Relaxed structures from a DFT study of interstitial H near the interface of Al2O3 on cation-terminated In0.5Ga0.5As(001)

They can include metastable forms and reference structures, such as a clean host or a free molecule. Learned potentials proposed many of the starting structures, and made any amorphous part.

A periodic cell (Al58As48Ga28H3In28O98, charge -1), relaxed in r2SCAN:
263
Lattice="11.849 0 0 0 11.7451 0 0.4268 0.5867 31.418" pbc="T T T"
In 6.542 5.619 0.04
In 0.459 0.116 0.07
Ga 9.117 3.13 0.133
O 7.845 10.587 0.139
Ga 2.667 3.283 0.257
In 11.425 6.63 0.303
In 6.126 0.087 0.456
Ga 2.916 9.201 0.872
Ga 8.965 9.289 0.856
As 4.38 4.747 1.521
As 7.647 1.822 1.677
As 10.265 4.726 1.686
As 1.553 7.495 1.842
As 7.535 7.476 1.76
As 1.669 1.669 1.852
As 10.537 10.794 1.896
As 4.426 10.661 2.024
In 0.055 3.237 3.143
In 5.921 3.286 3.092
Ga 9.017 0.382 3.242
Ga 3.107 6.101 3.193
Ga 8.884 6.092 3.262
In 6.002 8.984 3.289
In 0.077 9.136 3.329
Ga 3.005 0.368 3.418
As 1.69 4.664 4.646
As 7.63 10.563 4.639
As 4.457 1.825 4.736
As 10.302 1.864 4.726
As 7.513 4.653 4.706
As 4.33 7.62 4.734
As 10.292 7.596 4.69
As 1.678 10.572 4.807
In 6.031 0.27 6.149
In 0.091 6.151 6.132
Ga 8.952 9.1 6.146
In 11.882 0.339 6.178
Ga 3.035 3.249 6.174
Ga 8.915 3.255 6.196
In 5.967 6.167 6.179
Ga 3.022 9.108 6.236
As 1.658 1.791 7.637
As 10.312 4.716 7.625
As 1.639 7.637 7.648
As 7.569 7.66 7.626
As 4.408 10.587 7.646
As 10.294 10.578 7.621
As 7.582 1.761 7.652
As 4.37 4.714 7.653
Ga 3.021 0.314 9.094
Ga 8.949 0.295 9.109
In 11.894 3.243 9.119
In 5.984 3.251 9.11
Ga 3.006 6.181 9.104
Ga 8.95 6.193 9.081
In 5.976 9.112 9.132
In 11.878 9.113 9.105
As 1.625 10.6 10.546
As 4.37 1.795 10.556
As 10.311 1.754 10.585
As 7.594 4.737 10.559
As 1.611 4.766 10.564
As 4.38 7.613 10.577
As 10.297 7.632 10.577
As 7.584 10.582 10.576
In 6.018 0.366 12.015
Ga 2.993 3.3 11.975
Ga 8.959 3.268 12.029
Ga 2.959 9.083 11.973
Ga 8.926 9.089 12.04
In 11.899 0.292 12.091
In 6.012 6.187 12.083
In 11.871 6.189 12.111
As 4.351 10.58 13.319
As 1.611 1.908 13.448
As 7.593 1.852 13.499
As 4.377 4.696 13.477
As 1.609 7.694 13.549
As 10.278 10.521 13.512
As 10.291 4.691 13.58
As 7.613 7.638 13.574
Ga 3.045 0.376 14.693
Ga 8.963 0.338 14.909
Ga 3.01 6.169 14.92
In 5.956 9.229 14.852
In 5.934 3.243 15.016
In 11.913 3.289 15.121
Ga 8.918 6.096 15.117
In 11.758 9.023 15.112
As 1.543 10.842 16.111
As 4.487 1.488 16.314
As 4.425 7.695 16.282
As 7.447 10.779 16.323
As 10.31 1.677 16.494
As 1.766 4.757 16.503
As 7.486 4.637 16.59
As 10.335 7.434 16.69
Ga 2.833 9.209 17.292
Ga 8.687 9.062 17.504
Ga 3.081 2.929 17.629
In 6.116 6.509 17.907
O 1.355 8.267 17.943
In 0.37 0.542 17.975
Ga 8.799 2.906 18.011
In 6.089 0.404 18.291
In 0.527 6.278 18.34
O 7.275 8.159 18.408
O 1.647 2.105 18.569
O 7.87 1.494 18.922
O 4.392 3.268 18.941
H 9.588 3.768 19.026
O 2.844 10.072 19.031
O 8.764 10.108 19.131
O 4.198 6.158 19.218
H 2.014 6.424 19.391
Al 1.385 9.044 19.518
O 4.362 0.68 19.597
O 0.603 4.513 19.719
O 5.756 10.243 19.721
Al 4.956 4.692 19.76
Al 7.236 9.281 19.792
O 6.544 5.509 19.866
O 11.549 9.318 19.9
O 11.682 11.731 19.9
Al 1.163 2.913 20.063
Al 10.222 10.587 20.127
Al 4.069 10.767 20.138
O 11.642 6.897 20.466
Al 4.389 2.202 20.594
Al 3.169 6.753 20.554
Al 8.07 1.437 20.746
O 11.504 2.418 20.841
O 2.346 8.302 20.836
O 6.329 2.163 20.906
O 9.625 0.434 21.112
O 2.633 2.889 21.066
Al 0.5 5.491 21.157
O 7.294 8.159 21.199
Al 6.385 6.614 21.276
O 4.817 3.969 21.366
Al 11.035 8.297 21.365
O 9.629 9.504 21.437
O 8.638 3.056 21.508
Al 11.484 0.77 21.606
O 2.255 5.624 21.717
O 4.668 6.944 21.715
O 3.227 10.582 21.782
Al 10.371 3.254 21.949
Al 6.813 3.662 21.906
O 7.403 11.893 21.928
O 4.348 1.147 22.18
O 11.044 4.874 22.244
O 1.293 0.883 22.393
Al 3.101 4.111 22.36
O 6.978 5.405 22.426
Al 2.221 9.166 22.394
Al 8.55 8.517 22.533
O 0.412 8.971 22.531
Al 6.039 1.07 22.597
O 9.951 7.37 22.564
Al 9.037 11.454 22.812
Al 2.912 12.054 22.839
O 10.931 11.385 23.015
O 11.062 2.318 23.288
O 6.593 2.669 23.349
Al 4.093 6.662 23.406
Al 10.362 5.963 23.515
O 1.672 3.753 23.586
O 4.176 4.881 23.575
O 2.965 8.022 23.569
O 8.596 9.939 23.694
Al 1.084 2.052 23.784
Al 11.886 10.17 23.811
O 7.625 7.669 23.87
O 8.896 1.13 23.964
O 1.875 10.26 24.048
Al 7.331 5.958 24.083
O 8.99 5.149 24.284
O 2.827 1.273 24.361
O 6.218 12.183 24.369
O 11.837 6.292 24.485
Al 7.382 1.75 24.594
O 5.27 6.832 24.706
Al 1.28 5.033 24.812
Al 10.357 1.673 24.917
Al 2.469 8.883 25.054
Al 8.206 8.921 25.117
O 12.136 1.443 25.247
O 11.089 9.524 25.245
O 6.742 4.817 25.287
Al 4.869 4.869 25.263
O 2.757 5.707 25.442
O 6.377 9.538 25.412
O 9.514 7.548 25.576
Al 8.498 4.125 25.741
Al 11.448 7.723 25.71
O 10.211 3.317 25.824
Al 3.71 1.519 25.884
Al 5.42 8.148 25.905
Al 6.096 11.226 25.851
O 4.547 3.138 25.955
O 7.811 2.495 26.084
O 1.309 8.232 26.186
O 3.761 8.735 26.221
O 9.783 12.224 26.292
O 1.004 4.236 26.385
O 4.604 11.85 26.532
O 8.629 9.684 26.707
Al 10.331 10.484 26.694
Al 0.769 1.053 26.86
O 4.584 5.408 27.036
O 2.42 1.505 27.143
Al 11.375 3.642 27.138
Al 2.618 5.06 27.132
Al 9.404 6.636 27.074
O 11.166 6.554 27.087
O 6.589 7.476 27.104
O 12.13 11.171 27.079
O 6.978 12.02 27.216
O 8.745 5.026 27.28
Al 8.485 1.255 27.372
Al 2.628 8.071 27.612
Al 4.905 3.691 27.731
O 11.562 2.047 27.907
Al 7.656 8.832 28.044
O 1.928 6.441 28.07
Al 5.64 6.342 28.187
O 10.849 9.436 28.223
O 3.148 3.802 28.297
Al 5.439 12.119 28.341
O 4.955 2.101 28.437
O 6.318 4.607 28.542
Al 12.111 6.187 28.495
O 8.879 7.453 28.482
O 4.184 7.595 28.456
O 6.096 9.72 28.476
O 8.849 2.653 28.551
Al 12.229 10.412 28.636
O 11.722 4.481 28.741
O 1.979 9.523 28.697
Al 3.118 1.961 28.771
Al 8.051 4.205 28.754
O 9.23 12.035 28.842
Al 10.55 1.396 29.249
O 3.742 11.911 29.151
Al 10.006 8.47 29.474
Al 5.218 8.587 29.464
O 8.458 9.491 29.538
O 11.422 7.172 29.716
O 11.744 11.755 29.744
O 6.21 7.133 29.787
Al 3.043 10.482 29.763
Al 8.056 11.143 29.791
O 6.52 12.047 29.837
O 1.74 2.114 29.936
Al 0.645 3.512 30.042
O 8.363 4.743 30.467
O 10.902 2.649 30.61
O 4.203 9.412 30.614
H 4.154 3.192 30.746
O 1.5 4.625 31.089
O 10.464 8.827 31.2
O 2.145 10.792 31.247

A periodic cell (Al58As48Ga28H3In28O98, charge -1), relaxed in r2SCAN:
263
Lattice="11.849 0 0 0 11.7451 0 0.4268 0.5867 31.418" pbc="T T T"
In 6.53 5.621 0.045
In 0.426 0.137 0.064
Ga 9.103 3.147 0.132
O 7.827 10.604 0.136
Ga 2.643 3.28 0.245
In 11.42 6.638 0.299
In 6.112 0.101 0.462
Ga 8.947 9.3 0.844
Ga 2.891 9.216 0.871
As 4.376 4.729 1.514
As 7.647 1.825 1.678
As 10.267 4.727 1.682
As 1.664 1.66 1.848
As 1.554 7.488 1.834
As 7.535 7.472 1.755
As 10.529 10.79 1.891
As 4.423 10.651 2.024
In 0.051 3.226 3.136
In 5.919 3.276 3.089
Ga 9.016 0.373 3.238
Ga 3.113 6.085 3.18
Ga 8.886 6.083 3.255
In 5.999 8.969 3.283
In 0.072 9.126 3.316
Ga 3.001 0.352 3.413
As 1.706 4.637 4.631
As 7.64 10.537 4.627
As 4.466 1.798 4.726
As 10.313 1.839 4.723
As 7.526 4.631 4.698
As 4.341 7.587 4.729
As 10.303 7.574 4.68
As 1.684 10.541 4.799
In 6.042 0.239 6.134
In 0.109 6.122 6.108
Ga 8.963 9.072 6.135
In 11.891 0.305 6.171
Ga 3.047 3.215 6.161
Ga 8.926 3.225 6.187
In 5.983 6.135 6.174
Ga 3.028 9.067 6.226
As 1.683 1.746 7.624
As 7.6 1.718 7.64
As 4.397 4.662 7.641
As 10.346 4.676 7.602
As 1.657 7.583 7.642
As 7.596 7.621 7.615
As 4.429 10.54 7.624
As 10.312 10.535 7.615
Ga 8.966 0.25 9.099
Ga 3.045 0.255 9.074
In 5.998 3.189 9.106
In 11.916 3.193 9.099
Ga 3.034 6.118 9.089
Ga 8.994 6.15 9.053
In 5.995 9.066 9.112
In 11.891 9.056 9.093
As 7.648 4.674 10.51
As 1.661 10.528 10.52
As 4.405 1.704 10.555
As 10.345 1.699 10.568
As 1.665 4.674 10.554
As 4.405 7.555 10.552
As 10.33 7.568 10.579
As 7.604 10.528 10.56
In 6.042 0.278 12.039
Ga 3.025 3.184 11.982
Ga 8.992 3.215 12.003
In 6.082 6.136 12.007
Ga 2.989 9.014 11.96
Ga 8.943 9.036 12.023
In 11.947 6.117 12.079
In 11.937 11.962 12.054
As 4.371 10.479 13.347
As 4.491 4.601 13.387
As 1.649 1.769 13.48
As 7.645 1.782 13.478
As 10.344 4.644 13.534
As 1.645 7.638 13.546
As 7.614 7.592 13.545
As 10.316 10.463 13.475
Ga 3.158 6.108 14.776
Ga 3.03 11.936 14.779
In 5.968 9.142 14.908
Ga 8.991 11.994 14.891
In 5.981 3.153 15.004
Ga 9.038 6.138 15.048
In 11.817 3.099 15.069
In 11.707 8.925 15.1
As 2.019 4.397 16.156
As 1.566 10.602 16.23
As 4.585 1.324 16.304
As 4.443 7.534 16.346
As 7.471 10.742 16.318
As 7.695 4.515 16.447
As 10.375 1.484 16.552
As 10.376 7.369 16.736
Ga 2.882 9.028 17.521
Ga 8.773 9.071 17.491
Ga 3.194 2.701 17.636
In 6.456 6.441 17.634
Ga 8.898 2.815 18.002
In 0.506 0.39 18.094
In 1.629 5.778 18.182
O 1.49 7.847 18.182
In 6.138 0.363 18.335
O 7.311 8.189 18.365
O 1.649 2.119 18.587
O 7.883 1.494 18.938
O 4.336 3.366 18.943
H 9.665 3.707 19.001
O 3.142 10.016 18.979
O 8.756 10.165 19.126
O 3.402 6.019 19.412
O 4.348 0.757 19.598
O 6.174 5.743 19.599
O 0.768 4.659 19.73
Al 0.872 8.381 19.712
Al 4.681 4.861 19.793
Al 7.254 9.321 19.755
O 11.266 9.29 19.837
O 5.861 10.388 19.754
O 11.695 11.728 20.013
Al 1.196 2.97 20.076
Al 4.116 10.818 20.145
H 8.738 6.13 20.156
Al 10.15 10.698 20.153
Al 4.405 2.272 20.6
O 11.841 7.112 20.655
Al 8.052 1.49 20.763
O 11.508 2.538 20.81
Al 7.311 6.45 20.795
O 2.241 8.368 20.844
O 6.309 2.197 20.899
Al 3.166 6.903 20.912
O 9.624 0.55 21.124
O 2.636 2.976 21.099
Al 0.468 5.563 21.214
O 7.375 8.227 21.154
O 4.814 4.037 21.36
O 8.599 3.105 21.493
Al 10.896 8.451 21.486
O 9.562 9.735 21.58
Al 11.457 0.879 21.657
O 2.154 5.699 21.838
O 4.613 7.055 21.78
O 3.233 10.646 21.792
Al 10.32 3.326 21.922
Al 6.736 3.685 21.905
O 7.396 11.935 21.934
O 4.339 1.212 22.183
O 10.967 4.967 22.199
O 7.062 5.43 22.253
O 1.283 0.961 22.398
Al 3.083 4.191 22.414
Al 2.175 9.281 22.394
O 0.35 9.148 22.52
Al 6.024 1.092 22.605
O 9.869 7.477 22.586
Al 8.438 8.637 22.584
Al 9.02 11.475 22.819
Al 2.905 12.125 22.832
O 10.897 11.513 23.104
O 11.046 2.377 23.241
O 6.547 2.707 23.35
Al 4.141 6.79 23.428
Al 10.321 6.048 23.515
O 1.652 3.811 23.616
O 4.171 4.978 23.588
O 2.907 8.106 23.579
Al 1.085 2.112 23.798
O 8.514 10.012 23.779
O 7.565 7.712 23.881
Al 11.865 10.29 23.861
O 8.855 1.198 23.951
Al 7.308 5.983 23.957
O 1.845 10.351 24.075
O 8.965 5.195 24.241
O 6.192 0.476 24.372
O 2.813 1.338 24.362
O 11.807 6.355 24.469
Al 7.346 1.8 24.599
Al 1.258 5.1 24.83
O 5.204 6.906 24.801
Al 10.33 1.706 24.88
Al 2.436 8.959 25.067
O 12.108 1.501 25.237
O 6.711 4.878 25.198
Al 8.146 8.944 25.161
Al 4.829 4.961 25.278
O 11.058 9.574 25.255
O 2.741 5.735 25.48
O 6.337 9.578 25.462
O 9.485 7.584 25.572
Al 8.456 4.181 25.704
Al 11.419 7.779 25.717
O 10.173 3.356 25.794
Al 3.693 1.577 25.889
Al 6.068 11.273 25.856
O 4.525 3.196 25.962
Al 5.372 8.21 25.985
O 7.765 2.554 26.089
O 1.278 8.276 26.19
O 9.75 0.517 26.274
O 3.713 8.826 26.251
O 0.957 4.292 26.394
O 4.582 11.904 26.538
O 8.604 9.707 26.74
Al 10.292 10.525 26.702
Al 0.742 1.1 26.852
O 2.394 1.549 27.141
Al 11.325 3.678 27.125
O 4.571 5.445 27.068
O 11.139 6.593 27.08
Al 9.375 6.671 27.071
O 6.581 7.516 27.141
O 12.099 11.219 27.074
Al 2.59 5.095 27.156
O 6.953 12.065 27.219
O 8.714 5.06 27.257
Al 8.462 1.295 27.358
Al 2.596 8.117 27.617
Al 4.884 3.73 27.734
O 11.531 2.086 27.897
O 1.904 6.484 28.084
Al 7.646 8.851 28.075
Al 5.632 6.369 28.207
O 10.834 9.465 28.221
O 3.121 3.836 28.309
Al 5.418 12.167 28.347
O 4.929 2.142 28.443
O 4.173 7.645 28.44
O 8.858 2.684 28.541
O 6.313 4.632 28.547
Al 12.083 6.215 28.485
O 8.87 7.469 28.498
O 6.1 9.752 28.516
Al 12.205 10.454 28.629
Al 8.045 4.232 28.743
O 11.684 4.512 28.739
O 1.95 9.565 28.701
Al 3.093 1.994 28.773
O 9.202 12.059 28.826
Al 10.513 1.434 29.235
O 3.722 11.945 29.155
Al 10.005 8.492 29.479
Al 5.198 8.616 29.476
O 8.46 9.512 29.559
O 11.409 7.196 29.715
O 11.711 11.791 29.737
O 6.172 7.152 29.811
Al 3.019 10.517 29.767
Al 8.031 11.165 29.783
O 6.504 12.09 29.84
O 1.711 2.138 29.932
Al 0.617 3.537 30.032
O 8.354 4.758 30.462
O 10.88 2.67 30.607
O 4.174 9.439 30.614
H 4.131 3.192 30.735
O 1.48 4.637 31.088
O 10.465 8.843 31.206
O 2.123 10.818 31.254

A periodic cell (Al58As48Ga28H3In28O98, charge +1), relaxed in r2SCAN:
263
Lattice="11.849 0 0 0 11.7451 0 0.4268 0.5867 31.418" pbc="T T T"
In 6.536 5.642 0.028
In 0.471 0.114 0.076
Ga 9.1 3.145 0.107
O 7.904 10.613 0.14
Ga 2.674 3.322 0.246
In 11.44 6.615 0.285
In 6.149 0.069 0.465
Ga 2.92 9.173 0.868
Ga 8.994 9.287 0.865
As 4.398 4.75 1.513
As 7.663 1.821 1.663
As 10.27 4.718 1.664
As 7.55 7.479 1.749
As 1.698 1.677 1.826
As 1.562 7.471 1.836
As 10.568 10.788 1.898
As 4.437 10.635 2.007
In 0.067 3.227 3.121
In 5.94 3.281 3.078
Ga 9.039 0.378 3.228
Ga 3.126 6.089 3.19
Ga 8.901 6.084 3.246
In 6.017 8.972 3.286
In 0.103 9.122 3.325
Ga 3.026 0.358 3.395
As 1.714 4.64 4.628
As 7.658 10.548 4.621
As 4.483 1.807 4.715
As 10.33 1.849 4.715
As 7.54 4.638 4.692
As 4.355 7.598 4.732
As 10.316 7.58 4.675
As 1.709 10.556 4.794
In 6.061 0.255 6.124
In 0.124 6.134 6.104
Ga 8.979 9.085 6.127
In 11.91 0.319 6.16
Ga 3.061 3.224 6.152
Ga 8.944 3.239 6.179
In 6 6.145 6.168
Ga 3.05 9.088 6.224
As 7.614 1.736 7.636
As 1.694 1.763 7.623
As 4.405 4.68 7.636
As 10.356 4.695 7.603
As 1.671 7.606 7.637
As 7.608 7.638 7.612
As 4.445 10.566 7.628
As 10.325 10.556 7.609
Ga 9.004 6.173 9.047
Ga 3.058 0.282 9.068
Ga 8.98 0.272 9.09
In 6.011 3.211 9.091
In 11.93 3.215 9.09
Ga 3.047 6.144 9.08
In 6.013 9.09 9.104
In 11.907 9.082 9.079
As 7.651 4.702 10.51
As 1.668 10.56 10.521
As 4.412 1.743 10.556
As 10.352 1.73 10.57
As 1.668 4.71 10.553
As 4.42 7.583 10.552
As 10.341 7.601 10.575
As 7.619 10.552 10.566
Ga 3.002 9.047 11.941
In 6.051 0.313 12.018
In 11.944 0.253 12.045
Ga 3.037 3.236 11.969
Ga 8.998 3.25 11.991
In 6.093 6.168 12.006
Ga 8.961 9.063 12.018
In 11.95 6.155 12.071
As 4.385 10.509 13.339
As 4.488 4.653 13.408
As 1.655 1.827 13.469
As 7.643 1.824 13.475
As 10.332 4.696 13.54
As 1.662 7.673 13.545
As 10.33 10.493 13.487
As 7.642 7.611 13.558
Ga 3.051 11.999 14.726
Ga 3.155 6.159 14.795
Ga 8.985 0.287 14.861
In 5.99 9.166 14.876
In 5.984 3.196 14.992
In 11.835 3.175 15.039
Ga 9.041 6.166 15.084
In 11.739 8.952 15.088
As 1.98 4.509 16.221
As 1.559 10.707 16.199
As 4.566 1.385 16.291
As 7.479 10.763 16.304
As 4.489 7.581 16.377
As 10.328 1.59 16.507
As 7.654 4.559 16.505
As 10.411 7.409 16.762
Ga 2.891 9.104 17.388
Ga 8.786 9.101 17.46
Ga 3.16 2.776 17.594
In 6.446 6.462 17.76
In 0.405 0.528 17.999
Ga 8.856 2.862 18.005
In 1.583 5.924 18.242
O 1.545 7.984 18.201
In 6.126 0.377 18.265
O 7.384 8.18 18.379
O 1.635 2.163 18.567
O 7.851 1.518 18.934
O 4.326 3.367 18.941
H 9.63 3.718 19.041
O 2.817 10.041 19.099
O 8.772 10.166 19.12
O 3.333 6.038 19.537
O 4.347 0.734 19.584
Al 1.354 9.045 19.591
Al 7.236 9.318 19.735
O 5.736 10.27 19.665
O 0.79 4.687 19.79
Al 4.61 4.85 19.795
O 6.035 5.9 19.778
H 11.15 6.809 19.853
O 11.499 9.326 19.921
O 11.681 11.777 19.949
Al 1.186 2.973 20.066
Al 10.185 10.696 20.124
Al 4.059 10.825 20.138
Al 4.403 2.261 20.582
O 11.696 6.972 20.637
Al 8.027 1.508 20.748
O 11.498 2.559 20.821
O 6.289 2.252 20.906
O 2.203 8.315 20.966
O 9.608 0.55 21.112
O 2.622 2.951 21.094
Al 3.113 6.86 21.063
O 7.221 8.247 21.192
Al 0.482 5.46 21.33
O 4.754 4.066 21.382
Al 6.228 6.749 21.36
O 8.578 3.13 21.515
Al 10.986 8.497 21.49
O 9.577 9.66 21.473
Al 11.451 0.883 21.641
O 3.21 10.629 21.789
Al 6.753 3.713 21.937
O 7.369 11.951 21.906
Al 10.3 3.301 21.962
O 2.137 5.69 22.006
O 4.579 6.96 21.98
O 4.331 1.202 22.167
O 10.934 4.94 22.26
O 1.28 0.944 22.384
O 6.939 5.472 22.365
Al 3.1 4.086 22.455
O 9.889 7.473 22.515
Al 8.463 8.614 22.528
Al 2.182 9.282 22.49
Al 6.01 1.099 22.621
O 0.371 9.095 22.61
Al 9.011 11.502 22.8
Al 2.898 12.116 22.83
O 10.897 11.466 23.034
O 11.042 2.326 23.242
O 6.534 2.711 23.374
Al 10.258 6.09 23.534
O 1.609 3.778 23.595
O 2.909 8.119 23.636
O 4.178 4.764 23.718
O 8.547 10.007 23.705
Al 1.07 2.076 23.799
O 7.609 7.721 23.848
O 8.86 1.19 23.936
Al 3.82 6.57 23.872
Al 11.857 10.305 23.888
Al 7.231 6.031 24.076
O 1.857 10.383 24.086
O 8.934 5.212 24.251
O 6.194 0.464 24.373
O 2.821 1.325 24.353
O 11.771 6.387 24.431
Al 7.356 1.781 24.611
Al 1.188 5.128 24.745
O 5.329 6.842 24.723
Al 10.329 1.685 24.904
Al 2.44 9.007 25.11
Al 8.19 8.963 25.123
O 12.112 1.435 25.227
Al 5.061 4.589 25.256
O 6.804 4.782 25.256
O 2.639 5.966 25.253
O 11.04 9.588 25.261
O 6.375 9.557 25.405
O 9.503 7.576 25.546
Al 8.549 4.154 25.712
Al 11.428 7.8 25.719
O 10.262 3.374 25.766
Al 3.703 1.449 25.896
Al 5.428 8.173 25.914
Al 6.092 11.234 25.858
O 4.652 2.994 25.977
O 7.854 2.529 26.071
O 1.271 8.336 26.209
O 3.757 8.755 26.224
O 9.758 0.506 26.268
O 1.056 4.304 26.31
O 4.577 11.787 26.533
O 8.608 9.704 26.717
Al 10.293 10.523 26.731
Al 0.75 1.055 26.852
O 4.548 5.345 26.89
Al 2.639 5.104 27.037
O 2.406 1.489 27.13
Al 11.429 3.675 27.096
O 11.166 6.577 27.05
Al 9.399 6.658 27.057
O 6.602 7.463 27.079
O 12.109 11.182 27.078
O 6.955 12.062 27.203
O 8.747 5.046 27.257
Al 8.472 1.28 27.375
Al 2.62 8.098 27.608
Al 4.877 3.653 27.754
O 11.552 2.075 27.864
O 1.933 6.457 27.981
Al 5.622 6.325 28.127
Al 7.643 8.833 28.054
O 3.125 3.807 28.214
O 10.835 9.454 28.223
O 4.187 7.547 28.403
O 6.059 9.701 28.433
Al 5.433 12.092 28.37
O 4.929 2.08 28.478
O 8.816 2.664 28.541
O 6.286 4.609 28.47
Al 12.123 6.211 28.459
O 8.884 7.466 28.469
Al 12.225 10.418 28.636
Al 8.034 4.221 28.729
O 11.765 4.499 28.688
O 1.973 9.521 28.691
Al 3.095 1.946 28.771
O 9.254 12.042 28.81
O 3.724 11.893 29.147
Al 10.57 1.415 29.236
Al 5.204 8.557 29.436
Al 10.005 8.475 29.475
O 8.443 9.498 29.536
O 6.208 7.113 29.739
O 11.444 7.188 29.687
O 11.758 11.777 29.728
Al 3.035 10.467 29.772
Al 8.099 11.16 29.803
O 6.538 12.016 29.837
O 1.724 2.13 29.914
Al 0.647 3.539 30.03
O 8.338 4.756 30.437
O 10.898 2.684 30.57
O 4.186 9.37 30.588
H 4.131 3.256 30.685
O 1.503 4.66 31.064
O 10.474 8.822 31.189
O 2.142 10.775 31.251
